Relaxed structures from a DFT study of an O vacancy holding one H in amorphous In-Si-Zn oxide (In:Si:Zn = 3:1:2)

They can include metastable forms and reference structures, such as a clean host or a free molecule. Learned potentials proposed many of the starting structures, and made any amorphous part.

A periodic cell (HIn30O84Si10Zn20, charge +1), relaxed in r2SCAN:
145
Lattice="12.2445 0 0 0 12.2445 0 0 0 12.2445" pbc="T T T"
Zn 4.854 10.572 0.076
Zn 0.941 5.026 0.229
O 11.377 0.824 0.297
O 3.607 7.209 0.325
O 8.909 5.12 0.62
Si 2.153 7.804 0.724
O 0.526 10.852 0.732
In 3.322 0.827 0.784
In 7.197 9.006 0.804
O 5.498 0.089 0.912
O 0.11 3.364 0.917
In 8.046 3.229 0.999
O 6.793 6.838 0.98
Zn 9.28 12.06 0.953
O 4.042 4.584 1.214
O 1.157 6.634 1.334
O 5.28 9.433 1.532
O 10.475 7.372 1.638
O 8.164 10.596 1.744
In 4.928 6.515 1.768
O 2.196 8.944 1.887
In 8.593 6.443 2.172
O 6.502 2.553 2.258
O 2.651 2.116 2.362
Zn 0.85 2.79 2.599
Zn 0.828 10.271 2.619
O 3.568 11.706 2.615
O 9.31 3.057 2.69
O 10.358 11.916 2.683
In 4.515 3.31 2.878
In 12.118 7.266 2.981
In 5.756 12.21 3
In 3.852 9.571 3.086
In 9.536 9.867 3.132
O 5.589 5.095 3.285
O 8.217 8.161 3.431
O 0.749 12.052 3.451
O 11.649 1.993 3.64
O 0.439 4.423 3.575
O 4.787 7.699 3.631
Si 11.472 0.39 3.685
Zn 7.924 2.275 3.687
O 11.538 9.292 3.676
In 10.558 4.056 4.031
O 8.616 5.442 4.017
In 2.587 0.75 4.089
O 4.668 1.543 4.119
O 3.07 4.644 4.173
O 7.329 0.549 4.313
O 1.443 6.743 4.325
Zn 6.471 8.553 4.401
O 2.18 9.713 4.39
O 5.544 10.364 4.409
Si 1.569 5.123 4.521
Zn 6.907 4.828 4.625
Zn 4.308 6.087 4.567
O 10.999 6.32 4.586
Zn 8.918 12.165 5.153
O 10.94 12.16 5.161
In 9.103 7.082 5.311
O 9.079 10.204 5.27
Zn 5.994 1.96 5.533
O 7.517 3.189 5.499
O 1.833 1.907 5.836
Si 2.284 10.316 5.847
O 3.169 11.723 5.805
In 11.171 10.113 5.863
O 10.545 3.485 6.013
O 5.616 5.733 5.994
O 1.151 4.886 6.123
O 7.273 7.996 6.145
In 0.044 6.881 6.237
O 4.622 3.259 6.364
In 5.138 11 6.359
O 10.501 8.202 6.567
O 0.866 10.649 6.553
In 0.098 2.74 6.733
H 1.16 8.059 6.847
O 3.261 9.377 6.828
O 8.963 0.506 7.018
O 5.455 0.738 6.951
Zn 8.189 9.547 6.959
In 3.453 1.629 7.146
Si 5.104 4.611 7.077
In 8.687 3.745 7.201
O 8.796 5.94 7.162
Zn 6.968 6.585 7.608
O 6.727 10.634 7.707
O 11.6 1.055 7.882
Si 10.205 0.222 8.044
O 6.431 4.518 8.034
Zn 1.977 5.223 7.957
O 3.955 5.225 8.015
O 10.796 10.907 8
In 7.183 0.407 8.256
O 11.831 6.285 8.297
In 9.958 7.306 8.523
Si 3.313 9.57 8.487
O 4.126 11.006 8.532
In 0.689 11.606 8.491
O 0.907 3.648 8.586
O 2.211 0.764 8.735
O 9.969 3.423 8.745
O 7.564 2.326 8.765
O 8.749 9.061 8.81
O 1.83 9.728 9.129
O 4.115 2.336 9.154
O 4.376 8.591 9.189
O 2.316 6.585 9.28
O 9.446 0.286 9.497
Zn 5.776 10.378 9.486
In 11.355 4.643 9.632
O 6.536 6.827 9.625
In 5.927 3.257 9.727
Zn 3.992 0.326 9.826
In 4.325 6.555 9.751
In 0.739 7.647 9.845
In 2.109 2.598 9.941
Zn 10.113 10.179 9.939
O 6.018 0.195 10.06
Zn 7.462 8.518 10.124
O 11.1 8.457 10.125
O 9.541 5.985 10.152
In 9.169 2.266 10.298
O 0.176 11.423 10.52
O 11.25 2.823 10.893
O 4.92 4.827 10.917
O 7.489 3.653 11.134
O 12.126 5.947 11.13
In 7.692 5.824 11.239
O 6.361 9.786 11.19
O 2.395 4.245 11.343
Zn 1.777 10.401 11.368
O 3.365 11.552 11.498
O 1.406 1.619 11.641
O 1.529 8.493 11.632
O 8.523 7.999 11.708
Zn 6.681 0.638 11.801
In 10.483 7.155 11.782
O 10.227 10.864 11.835
O 4.271 2.429 11.913
Si 3.894 4.02 11.952
Si 11.701 11.536 11.985
Si 12.164 2.179 12.07
O 8.44 1.33 12.206

A periodic cell (HIn30O84Si10Zn20, charge +1), relaxed in HSE06:
145
Lattice="12.2445 0 0 0 12.2445 0 0 0 12.2445" pbc="T T T"
Zn 4.884 10.608 0.11
Zn 0.938 5.033 0.226
O 11.37 0.832 0.265
O 3.629 7.25 0.43
O 8.867 5.14 0.613
O 0.515 10.864 0.707
In 3.363 0.825 0.818
Si 2.157 7.817 0.76
In 7.192 9.002 0.815
O 0.111 3.36 0.9
Zn 9.303 12.055 0.932
O 5.504 0.143 0.956
In 8.077 3.244 0.988
O 6.788 6.883 1.055
O 4.065 4.563 1.196
O 1.145 6.651 1.335
O 10.477 7.329 1.62
O 5.353 9.584 1.637
O 8.229 10.554 1.707
In 4.939 6.47 1.8
O 2.175 8.969 1.909
O 6.521 2.645 2.229
In 8.594 6.456 2.177
O 2.654 2.096 2.366
Zn 0.839 2.776 2.58
Zn 0.801 10.284 2.599
O 3.569 11.69 2.646
O 9.318 3.075 2.691
O 10.376 11.907 2.682
In 4.527 3.294 2.862
In 12.094 7.262 2.978
In 5.733 12.118 3.035
In 3.837 9.546 3.109
In 9.54 9.874 3.148
O 5.549 5.079 3.311
O 8.246 8.166 3.46
O 0.759 12.044 3.465
O 11.655 1.973 3.638
Zn 7.898 2.277 3.648
O 0.42 4.409 3.566
O 4.786 7.694 3.632
Si 11.481 0.376 3.687
O 11.529 9.281 3.66
In 10.56 4.046 4.026
O 8.606 5.456 4.01
In 2.597 0.741 4.099
O 4.684 1.532 4.091
O 3.042 4.648 4.166
O 7.338 0.532 4.259
O 1.413 6.733 4.307
Zn 6.472 8.546 4.409
O 2.194 9.694 4.425
Si 1.543 5.119 4.507
O 5.533 10.352 4.47
Zn 6.904 4.826 4.618
Zn 4.28 6.086 4.577
O 10.99 6.316 4.586
O 10.944 12.141 5.156
Zn 8.911 12.16 5.154
In 9.105 7.082 5.308
O 9.088 10.204 5.281
Zn 5.992 1.947 5.522
O 7.519 3.181 5.491
O 1.847 1.901 5.843
O 3.161 11.719 5.825
In 11.169 10.114 5.872
Si 2.286 10.311 5.87
O 10.565 3.467 5.996
O 5.609 5.727 5.983
O 1.128 4.883 6.107
In 0.035 6.876 6.225
O 7.285 7.985 6.154
O 4.622 3.248 6.361
In 5.121 10.99 6.404
O 10.509 8.2 6.562
O 0.862 10.63 6.573
In 0.113 2.734 6.722
H 1.181 8.027 6.821
O 3.27 9.387 6.855
O 8.961 0.508 7.013
O 5.453 0.73 6.95
Zn 8.179 9.54 6.972
Si 5.09 4.609 7.058
O 8.809 5.926 7.149
In 3.461 1.631 7.152
In 8.717 3.736 7.162
Zn 6.981 6.561 7.597
O 6.733 10.651 7.731
O 11.604 1.052 7.862
Zn 1.945 5.237 7.947
Si 10.204 0.234 8.04
O 6.401 4.531 8.029
O 3.929 5.236 7.97
O 10.789 10.919 8.011
In 7.186 0.421 8.259
O 11.835 6.28 8.29
In 9.974 7.297 8.512
Si 3.32 9.565 8.512
In 0.7 11.622 8.484
O 0.898 3.643 8.577
O 4.134 10.997 8.569
O 2.224 0.77 8.724
O 7.548 2.339 8.745
O 9.954 3.437 8.732
O 8.755 9.029 8.817
O 1.841 9.73 9.145
O 4.114 2.349 9.152
O 4.375 8.568 9.188
O 2.315 6.572 9.294
O 9.438 0.329 9.478
Zn 5.789 10.415 9.518
In 11.345 4.644 9.618
O 6.538 6.806 9.628
In 5.926 3.275 9.703
In 4.333 6.531 9.692
Zn 3.993 0.341 9.846
In 2.112 2.614 9.925
In 0.753 7.628 9.885
Zn 10.141 10.153 9.916
O 6.03 0.21 10.076
O 9.549 5.987 10.137
O 11.116 8.43 10.131
Zn 7.46 8.499 10.135
In 9.147 2.286 10.278
O 0.195 11.429 10.498
O 11.186 2.863 10.908
O 4.9 4.818 10.891
O 7.483 3.658 11.113
O 12.113 5.939 11.123
In 7.711 5.814 11.209
O 6.344 9.76 11.208
O 2.394 4.245 11.344
Zn 1.784 10.408 11.372
O 3.376 11.57 11.534
O 1.358 1.644 11.574
O 1.573 8.49 11.644
O 8.503 7.957 11.716
Zn 6.665 0.697 11.825
In 10.471 7.141 11.774
O 10.241 10.88 11.786
O 4.251 2.417 11.902
Si 3.891 4.009 11.937
Si 12.137 2.197 12.039
Si 11.707 11.551 11.95
O 8.442 1.351 12.205

A periodic cell (In30O85Si10Zn20), relaxed in r2SCAN:
145
Lattice="12.2445 0 0 0 12.2445 0 0 0 12.2445" pbc="T T T"
O 11.659 1.022 0.249
Zn 1.112 5.008 0.22
Zn 5 10.579 0.28
O 8.94 5.363 0.59
O 3.679 7.372 0.709
O 0.847 11.165 0.796
Zn 9.16 12.054 0.78
In 8.31 3.325 0.866
Si 2.132 7.755 0.906
In 7.236 8.987 0.891
In 2.908 0.299 0.974
O 0.177 3.465 1.003
O 5.164 0.208 1.09
O 4.143 4.501 1.208
O 6.772 6.944 1.181
O 1.196 6.528 1.47
O 10.508 7.505 1.647
O 8.24 10.601 1.707
In 4.974 6.326 1.924
O 6.667 2.569 2.035
O 5.516 9.803 1.966
O 1.999 8.892 2.067
In 8.634 6.54 2.23
O 2.652 2.002 2.43
Zn 0.916 2.828 2.673
In 4.67 3.038 2.674
O 9.334 3.104 2.71
Zn 0.869 10.379 2.742
O 10.366 12.05 2.68
O 3.346 11.474 2.8
In 12.111 7.389 3.022
In 5.695 11.864 3.061
In 3.776 9.383 3.214
In 9.563 10.008 3.165
O 5.586 4.837 3.357
Zn 7.957 2.061 3.453
O 8.249 8.276 3.485
O 0.47 4.476 3.632
O 0.716 12.117 3.583
O 4.856 7.618 3.715
O 11.52 9.398 3.722
Si 11.435 0.456 3.762
O 11.66 2.068 3.8
In 10.558 4.085 4.021
O 8.525 5.505 4.023
O 4.772 1.397 4.075
O 3.054 4.928 4.065
O 7.357 0.438 4.241
In 2.631 0.73 4.21
O 10.826 6.307 4.384
Si 1.578 5.259 4.536
Zn 6.479 8.593 4.453
O 2.114 9.554 4.511
Zn 7.005 4.557 4.57
O 1.168 6.849 4.607
O 5.462 10.293 4.645
Zn 4.492 5.963 4.687
O 10.871 12.172 5.209
In 9.026 7.168 5.294
Zn 8.87 12.164 5.284
O 9.089 10.188 5.381
Zn 6.094 1.877 5.496
O 7.718 3.031 5.546
O 1.955 1.933 5.861
In 11.168 10.081 5.91
Si 2.257 10.211 5.932
O 3.113 11.612 5.868
O 5.941 5.691 5.954
O 10.794 3.953 6.121
O 1.283 4.864 6.13
In 11.831 6.22 6.235
O 7.3 8.092 6.217
O 4.785 3.314 6.284
O 10.667 8.083 6.537
O 0.839 10.533 6.643
In 5.043 10.986 6.559
In 0.207 2.753 6.711
O 3.164 9.236 6.94
O 5.44 0.758 6.972
Si 5.283 4.642 7.039
Zn 8.13 9.661 7.076
O 8.889 0.393 7.173
O 8.898 5.985 7.16
In 3.529 1.793 7.259
In 8.706 3.802 7.287
Zn 7.065 6.656 7.6
O 11.584 1.083 7.796
O 4.114 5.495 7.755
Zn 2.176 5.175 7.935
O 6.628 10.612 7.926
Si 10.219 0.226 8.117
O 6.526 4.535 8.098
O 10.871 10.93 8.081
O 11.888 6.308 8.315
In 7.029 0.376 8.413
O 1.005 3.708 8.453
In 0.73 11.681 8.484
In 10.021 7.401 8.575
Si 3.239 9.538 8.574
O 3.965 11.011 8.57
O 2.236 0.832 8.707
O 7.501 2.285 8.806
O 9.993 3.338 8.817
O 8.864 9.167 8.845
O 3.967 2.852 9.01
O 1.745 9.609 9.202
O 2.387 6.569 9.254
O 4.356 8.674 9.337
O 6.64 6.989 9.513
O 9.607 0.314 9.625
In 11.432 4.583 9.608
In 4.437 6.63 9.595
In 5.886 3.267 9.775
Zn 5.528 10.507 9.771
In 0.781 7.538 9.94
In 2.02 2.633 10.03
O 9.604 5.986 10.093
Zn 7.517 8.69 10.127
Zn 10.332 10.238 10.056
Zn 3.694 0.279 10.187
O 5.744 0.299 10.173
O 11.159 8.433 10.215
In 8.999 2.23 10.34
O 0.298 11.448 10.544
O 0.026 2.878 10.681
O 5.044 5.199 10.973
O 7.52 3.796 11.078
In 7.696 5.899 11.135
O 12.166 5.881 11.157
O 6.405 9.791 11.319
Zn 1.772 10.193 11.3
O 2.588 4.231 11.392
O 2.523 1.228 11.46
O 3.46 10.994 11.562
O 4.936 2.737 11.657
O 8.499 7.973 11.694
In 10.46 7.032 11.835
O 1.498 8.347 11.775
O 10.114 3.078 11.926
Si 4.136 4.138 11.877
O 10.476 10.981 11.972
Si 11.926 11.733 12.036
Zn 6.201 1.174 12.062
Si 11.635 2.6 12.136
O 8.157 1.241 12.169

A periodic cell (HIn30O84Si10Zn20, net moment 1 μB), relaxed in r2SCAN:
145
Lattice="12.2445 0 0 0 12.2445 0 0 0 12.2445" pbc="T T T"
Zn 4.941 10.793 0.085
O 11.429 0.944 0.297
Zn 0.922 5.128 0.303
O 6.338 6.958 0.476
O 3.609 7.295 0.505
Zn 9.35 12.068 0.612
O 0.898 11.22 0.728
In 8.251 3.453 0.805
O 8.852 5.427 0.771
Si 2.106 7.855 0.824
In 7.137 9.023 0.894
O 4.104 4.433 0.977
In 2.806 0.302 1.119
O 5.079 0.286 1.055
O 0.135 3.496 1.066
O 7.895 10.954 1.227
O 6.509 2.5 1.379
O 1.17 6.677 1.48
O 10.641 7.624 1.537
O 5.311 9.823 1.742
In 4.962 6.198 1.838
O 2.135 9.021 1.961
O 2.682 2.01 2.305
In 4.601 2.926 2.421
In 8.917 6.715 2.37
O 10.374 11.798 2.44
Zn 0.661 10.247 2.58
Zn 0.988 2.77 2.709
O 8.688 3.387 2.937
O 7.971 8.611 2.857
O 3.396 11.571 2.983
In 5.619 11.777 3.009
Zn 7.469 1.821 3.057
In 11.974 7.312 3.095
In 8.853 10.513 3.138
In 3.852 9.349 3.22
O 11.419 1.942 3.292
O 5.497 4.678 3.271
O 0.607 12.044 3.395
Si 11.297 0.347 3.549
O 7.712 0.013 3.641
O 4.787 7.44 3.554
O 5.528 1.587 3.729
O 0.34 4.285 3.731
O 11.658 9.304 3.794
In 10.52 3.781 3.95
O 10.326 6.03 3.886
O 2.838 4.904 4.011
O 7.629 6.313 4.026
Zn 7.234 4.439 4.101
Zn 6.523 8.185 4.381
O 5.54 10.081 4.527
O 2.345 9.769 4.592
In 2.203 0.034 4.701
Si 1.402 5.085 4.67
Zn 4.399 5.763 4.653
O 0.921 6.682 4.69
O 10.739 12.167 5.008
O 8.896 10.25 5.34
Zn 8.476 0.004 5.477
Zn 6.074 2.074 5.536
In 9.034 6.825 5.51
O 7.6 3.287 5.563
In 11.025 10.134 5.733
O 1.635 1.757 5.948
O 3.754 0.042 6.036
O 10.542 3.493 5.971
O 4.662 3.251 6.108
Si 1.918 9.532 6.108
O 6.591 0.376 6.227
O 1.201 4.677 6.236
O 7.224 7.927 6.259
O 10.527 8.052 6.358
O 1.08 10.923 6.43
In 5.244 10.954 6.415
O 4.75 5.914 6.509
In 0.429 7.297 6.688
In 0.053 2.861 6.873
O 3.298 9.354 7.012
Zn 8.077 9.531 7.003
In 3.42 1.804 7.125
O 9.081 0.71 7.164
In 8.766 3.65 7.226
Si 4.764 4.457 7.212
O 8.678 5.849 7.329
Zn 6.723 6.514 7.685
H 0.226 8.902 7.681
O 10.904 10.934 7.827
O 11.727 1.078 7.924
O 6.753 10.648 7.935
Zn 1.979 5.128 8.033
Si 10.332 0.228 8.052
O 6.14 4.557 8.089
O 3.533 3.992 8.226
O 11.664 6.246 8.231
O 1.975 6.981 8.229
In 7.019 0.569 8.284
In 0.898 11.792 8.415
O 5.068 1.599 8.543
In 9.944 7.349 8.487
O 10.143 3.372 8.712
Si 3.349 9.548 8.665
O 4.272 10.895 8.738
O 7.704 2.405 8.844
O 0.783 3.706 8.769
O 8.929 9.177 8.773
O 2.416 0.983 8.883
O 1.839 9.925 9.162
O 3.932 8.375 9.539
O 9.759 0.189 9.59
O 6.731 7.08 9.649
In 5.956 3.275 9.737
In 11.317 4.737 9.71
Zn 5.964 10.543 9.705
In 0.858 7.623 9.807
Zn 4.164 0.377 9.887
Zn 10.397 10.326 9.876
In 2.159 2.755 10.005
O 11.24 8.55 10.077
Zn 7.722 8.702 10.139
In 9.299 2.2 10.247
O 9.63 6.118 10.227
O 6.24 0.122 10.458
O 0.317 11.602 10.475
O 4.909 5.298 10.816
O 4.218 2.827 10.99
In 4.981 7.403 10.97
O 11.123 3.07 11.12
O 7.541 3.894 11.061
O 12.22 6.092 11.122
O 2.326 4.579 11.242
In 7.761 5.985 11.233
O 6.013 9.415 11.241
Zn 1.857 10.376 11.171
O 3.344 11.572 11.498
Si 3.889 4.336 11.617
O 1.368 1.843 11.677
In 10.576 7.408 11.743
O 1.544 8.493 11.667
O 8.564 8.151 11.792
O 10.568 10.836 11.887
Si 11.927 11.719 11.968
O 8.598 1.507 12.145
Zn 6.585 0.969 12.242
Si 12.151 2.369 12.161

A periodic cell (HIn30O84Si10Zn20, net moment 1 μB), relaxed in HSE06:
145
Lattice="12.2445 0 0 0 12.2445 0 0 0 12.2445" pbc="T T T"
Zn 6.591 0.963 0.001
Zn 4.97 10.792 0.1
O 11.428 0.966 0.274
Zn 0.929 5.147 0.299
O 6.326 6.976 0.476
O 3.612 7.305 0.517
Zn 9.373 12.06 0.599
O 0.912 11.258 0.729
In 8.258 3.441 0.788
O 8.796 5.419 0.791
Si 2.114 7.868 0.836
In 7.143 9.019 0.904
O 0.135 3.505 1.043
O 4.13 4.442 0.962
O 5.099 0.275 1.088
In 2.841 0.261 1.166
O 7.926 10.935 1.213
O 6.521 2.501 1.369
O 1.172 6.701 1.489
O 10.652 7.568 1.532
In 4.964 6.203 1.833
O 5.328 9.829 1.765
O 2.156 9.042 1.961
O 2.702 2.029 2.225
In 4.622 2.925 2.386
In 8.925 6.707 2.374
O 10.385 11.781 2.454
Zn 0.665 10.241 2.587
Zn 0.994 2.766 2.672
O 7.992 8.609 2.85
O 8.705 3.372 2.926
Zn 7.474 1.815 3.04
O 3.403 11.574 3.026
In 5.608 11.787 3.043
In 11.962 7.295 3.107
In 8.836 10.522 3.128
In 3.867 9.347 3.232
O 11.433 1.919 3.297
O 5.488 4.679 3.259
O 0.622 12.03 3.415
O 4.798 7.443 3.545
O 7.697 0.006 3.634
Si 11.311 0.327 3.557
O 5.537 1.607 3.718
O 0.337 4.27 3.722
O 11.68 9.278 3.807
In 10.528 3.757 3.946
O 10.316 6.011 3.89
O 2.809 4.947 4.003
O 7.641 6.316 4.022
Zn 7.238 4.442 4.076
Zn 6.535 8.18 4.38
O 5.543 10.09 4.54
Zn 4.385 5.767 4.646
O 2.371 9.741 4.617
Si 1.379 5.077 4.673
O 0.86 6.659 4.729
In 2.184 12.231 4.761
O 10.757 12.138 5.011
O 8.881 10.249 5.327
Zn 6.075 2.098 5.529
In 9.028 6.804 5.515
Zn 8.459 12.232 5.483
O 7.602 3.309 5.564
In 10.995 10.113 5.722
O 3.771 0.037 6.041
O 1.641 1.721 5.975
O 10.556 3.459 5.958
O 4.646 3.241 6.131
Si 1.941 9.519 6.132
O 6.586 0.392 6.226
O 1.206 4.626 6.224
O 7.231 7.912 6.263
O 10.494 8.051 6.351
In 5.256 10.962 6.415
O 4.721 5.899 6.506
O 1.132 10.924 6.452
In 0.396 7.329 6.704
In 0.063 2.842 6.87
O 3.317 9.335 7.033
Zn 8.072 9.516 7.012
In 3.429 1.788 7.128
O 9.084 0.702 7.162
In 8.791 3.638 7.207
Si 4.734 4.455 7.221
O 8.678 5.831 7.324
H 0.189 8.948 7.638
Zn 6.726 6.497 7.698
O 10.899 10.926 7.807
O 11.735 1.06 7.91
O 6.75 10.664 7.929
Si 10.338 0.217 8.038
Zn 1.944 5.14 8.005
O 6.103 4.562 8.1
O 3.499 4.002 8.227
O 11.63 6.238 8.207
O 1.926 6.994 8.243
In 7.003 0.582 8.274
In 0.923 11.813 8.42
O 5.073 1.608 8.543
In 9.93 7.339 8.49
O 10.133 3.367 8.71
Si 3.348 9.548 8.679
O 7.704 2.399 8.844
O 0.755 3.716 8.763
O 8.929 9.157 8.781
O 4.264 10.895 8.753
O 2.427 1.006 8.886
O 1.839 9.932 9.16
O 9.78 0.19 9.577
O 3.924 8.384 9.565
In 5.966 3.278 9.731
In 11.294 4.741 9.697
O 6.739 7.076 9.664
Zn 5.956 10.559 9.705
In 0.858 7.62 9.841
Zn 4.16 0.388 9.897
Zn 10.432 10.323 9.864
In 2.172 2.806 9.972
O 11.245 8.535 10.085
In 9.296 2.182 10.229
O 9.618 6.124 10.233
Zn 7.739 8.686 10.166
O 6.224 0.131 10.46
O 0.337 11.606 10.468
O 4.907 5.33 10.816
O 4.223 2.861 10.966
In 4.989 7.417 10.977
O 7.519 3.902 11.064
O 12.208 6.09 11.111
O 11.033 3.121 11.153
O 2.339 4.607 11.242
In 7.752 5.981 11.244
O 6.038 9.423 11.238
Zn 1.866 10.388 11.175
O 3.357 11.571 11.536
O 1.296 1.899 11.569
Si 3.899 4.361 11.606
In 10.57 7.4 11.741
O 1.554 8.5 11.677
O 8.571 8.137 11.82
O 10.604 10.852 11.876
Si 11.95 11.749 11.958
O 8.598 1.504 12.131
Si 12.117 2.405 12.124

A periodic cell (HIn30O84Si10Zn20, charge -1), relaxed in r2SCAN:
145
Lattice="12.2445 0 0 0 12.2445 0 0 0 12.2445" pbc="T T T"
Zn 0.995 5.207 0.248
Zn 4.823 10.702 0.153
O 11.57 0.992 0.402
O 6.372 6.943 0.513
O 3.645 7.223 0.515
In 7.228 9.128 0.685
Zn 9.534 12.177 0.726
O 8.732 5.188 0.78
O 1.098 11.31 0.78
O 5.22 0.342 0.926
In 2.882 0.46 0.918
In 7.997 3.283 0.916
Si 2.184 7.847 0.872
O 0.194 3.556 0.97
O 4.273 4.331 1.012
O 7.892 11.133 1.165
O 10.759 7.481 1.394
O 1.214 6.684 1.479
O 5.429 9.873 1.803
In 5.031 6.197 1.866
O 2.242 8.991 2.016
In 8.939 6.749 2.103
O 6.575 2.492 2.182
O 2.648 2.015 2.371
Zn 0.945 2.848 2.626
O 10.375 11.971 2.582
In 4.57 3.009 2.685
O 8.053 8.697 2.71
O 3.429 11.559 2.729
Zn 0.966 10.31 2.823
O 8.948 3.377 2.887
In 5.686 11.86 2.887
In 11.967 7.381 3.056
In 8.928 10.546 3.145
In 3.91 9.412 3.257
O 11.568 1.995 3.427
O 5.446 4.756 3.438
Zn 7.992 1.831 3.481
O 0.758 12.139 3.462
O 0.385 4.434 3.576
O 4.767 7.472 3.551
O 7.663 0.001 3.733
Si 11.446 0.391 3.669
O 7.622 6.271 3.689
O 11.686 9.389 3.653
O 10.336 6.055 3.751
In 10.64 3.904 3.914
Zn 7.305 4.386 3.889
O 2.871 4.876 3.936
O 4.785 1.343 4.026
In 2.657 0.661 4.186
Zn 6.556 8.225 4.167
O 5.588 10.116 4.504
Si 1.442 5.152 4.574
O 1.007 6.757 4.633
O 2.339 9.845 4.606
Zn 4.339 5.891 4.697
O 10.907 12.147 5.108
O 7.639 2.977 5.24
In 8.917 6.764 5.277
O 8.988 10.261 5.313
Zn 5.984 1.989 5.457
Zn 8.412 12.107 5.605
In 11.191 10.102 5.711
O 1.895 1.841 5.812
O 10.641 3.387 5.907
O 10.454 7.99 5.925
O 7.128 7.804 6.008
O 3.557 11.771 6.047
O 1.148 4.683 6.12
Si 2.483 10.465 6.065
O 4.679 3.191 6.188
O 6.517 0.35 6.294
In 0.139 7.23 6.522
H 0.39 9.021 6.534
In 5.455 10.77 6.472
O 4.105 5.808 6.563
O 1.111 11.093 6.599
In 0.186 2.793 6.765
O 8.619 5.484 6.936
Zn 8.231 9.27 6.853
In 8.824 3.337 7.03
O 3.27 9.357 7.015
O 9.116 0.813 7.128
In 3.482 1.628 7.148
Si 4.637 4.453 7.227
Zn 2.073 5.168 7.837
Zn 7.062 6.554 7.8
O 7.032 10.529 7.838
O 11.757 1.121 7.892
O 10.83 10.974 7.942
O 6.028 4.712 8.023
Si 10.344 0.3 8.081
O 1.463 6.916 8.112
In 10.146 6.57 8.167
O 8.696 8.003 8.204
In 7.093 0.493 8.338
O 3.498 3.898 8.318
O 5.064 1.482 8.513
In 0.823 11.775 8.532
O 7.633 2.45 8.689
O 10.053 3.485 8.712
O 0.841 3.709 8.673
Si 3.415 9.452 8.672
O 4.512 10.651 8.783
O 2.423 0.927 8.867
O 1.914 9.91 9.211
O 3.715 8.101 9.472
O 9.767 0.427 9.6
In 5.918 3.298 9.634
In 11.454 4.628 9.724
Zn 4.316 0.18 9.837
O 6.771 7 9.767
In 0.982 7.848 9.845
Zn 6.53 10.377 9.806
In 2.272 2.765 9.934
Zn 8.207 8.396 9.995
O 11.32 8.701 10.094
Zn 10.251 10.427 10.147
O 6.339 0.062 10.334
In 9.183 2.36 10.261
O 9.7 5.956 10.253
O 8.377 10.213 10.422
O 0.364 11.639 10.573
O 4.971 5.249 10.847
O 4.274 2.786 10.969
O 11.258 2.96 11.007
O 0.125 6.124 10.96
In 5.012 7.392 10.959
O 7.482 3.724 11.069
Zn 1.915 10.41 11.224
O 2.409 4.524 11.301
In 7.768 5.864 11.289
O 5.764 9.382 11.322
O 3.407 11.605 11.42
In 10.682 7.399 11.593
O 1.509 1.847 11.683
Si 3.976 4.273 11.658
O 1.629 8.549 11.741
O 8.64 7.866 11.935
Si 0.02 2.375 12.121
O 10.724 10.866 12.136
Si 12.065 11.749 12.101
Zn 6.92 0.335 12.169
O 8.592 1.483 12.192
